First-principles data

According to DFT-r2SCAN, the point defect Co_Si in zinc-blende GeSi (ordered model, charge q = 0, spin moment 1 μB) (remark: rough, as its electronic state depends on the k-points) has a distance between Co and its nearest Ge neighbour of 2.31 Å, a radial force constant of the shortest Co–Ge pair of 7.7 eV/Å², a cobalt–germanium separation for the 2nd through 4th closest neighboring germanium atoms of 2.32 Å and a radial force constant kr between Co and each of the 2nd to 4th closest neighbouring Ge atoms of 6.5 eV/Å².